Simulation summary

amorphous InGaZnO4 (cooled at 3 K/ps), O atom (bonded to 2 In, 1 Ga and 1 Zn; 3.57 Å from the defect) at an O vacancy with one H 2.9 Å away (charge -1; as H on metal; the missing O was bonded to 3 In; the metals nearest to the vacant site are In at 1.9 Å, In at 1.9 Å, In at 2.0 Å, Zn at 2.9 Å and Ga at 3.5 Å) | r²SCAN (remark: not checked against measurements; a learned potential made the glass; metals trap two of the electrons, and in HSE06 such forms are almost never as stable as charge +1; includes a lasting rearrangement of the glass; without the cell's charged background, about 0.2 eV higher per unit of positive charge; with the core hole its sign may differ) | initial-state ΔBE(O 1s) vs. the O mean in the defect-free film: 0.16 eV | initial-state O 1s core-level binding energy shift relative to the same atom in the defect-free structure: -0.01 eV
amorphous oxide with a metal composition of In:Ga:Zn = 1:4:1, O atom (bonded to 3 Ga; 3.54 Å from the defect) at interstitial H (charge -1; as a hydroxyl; nearest metals Zn at 2.4 Å, Ga at 2.5 Å, Zn at 2.6 Å, Ga at 2.6 Å and In at 3.1 Å) | r²SCAN (remark: not checked against measurements; a learned potential made the glass; metals trap two of the electrons, and in HSE06 such forms are almost never as stable as charge +1; includes a lasting rearrangement of the glass; without the cell's charged background, about 0.2 eV higher per unit of positive charge; with the core hole its sign may differ) | initial-state ΔBE(O 1s) vs. the O mean in the defect-free film: 0.39 eV | initial-state O 1s core-level binding energy shift relative to the same atom in the defect-free structure: -0.11 eV
amorphous oxide with a metal composition of In:Ga:Zn = 2:3:1, O atom (bonded to 1 In and 2 Ga; 2.54 Å from the defect) at interstitial H (charge -1; as a hydroxyl; nearest metals Ga at 2.5 Å, In at 2.7 Å, Ga at 2.9 Å, In at 2.9 Å and Ga at 3.1 Å) | r²SCAN (remark: not checked against measurements; a learned potential made the glass; metals trap two of the electrons, and in HSE06 such forms are almost never as stable as charge +1; without the cell's charged background, about 0.2 eV higher per unit of positive charge; with the core hole its sign may differ) | initial-state ΔBE(O 1s) vs. the O mean in the defect-free film: -0.27 eV | initial-state O 1s core-level binding energy shift relative to the same atom in the defect-free structure: 0.11 eV
amorphous In-Ga oxide (In:Ga = 1:5), O atom (neighbours Ga at 1.93 Å (which has 5 O), Ga at 1.95 Å (5 O), In at 2.08 Å (5 O), Ga at 2.29 Å (5 O); 2.43 Å from the defect) at interstitial H (charge -1; as H on metal; nearest metals Ga at 1.5 Å, In at 2.2 Å, Ga at 2.7 Å, Ga at 3.1 Å and Ga at 3.2 Å) | r²SCAN (remark: not checked against measurements; a learned potential made the glass; usually not the lowest form at this charge; without the cell's charged background, about 0.2 eV higher per unit of positive charge; with the core hole its sign may differ) | initial-state ΔBE(O 1s) vs. the O mean in the defect-free film: -0.43 eV | initial-state O 1s core-level binding energy shift relative to the same atom in the defect-free structure: -0.74 eV
amorphous InGaO_x (In/Ga = 1/2), O atom (bonded to 3 Ga; 2.74 Å from the defect) at an O vacancy holding one H (charge +1; as H on metal; the missing O was bonded to 1 In and 3 Ga; nearest metals Ga at 1.9 Å, Ga at 1.9 Å, Ga at 2.4 Å, In at 2.7 Å and Ga at 3.2 Å) | r²SCAN (remark: not checked against measurements; a learned potential made the glass; without the cell's charged background, about 0.2 eV higher per unit of positive charge; with the core hole its sign may differ) | initial-state ΔBE(O 1s) vs. the O mean in the defect-free film: -0.12 eV | initial-state O 1s core-level binding energy shift relative to the same atom in the defect-free structure: 0.07 eV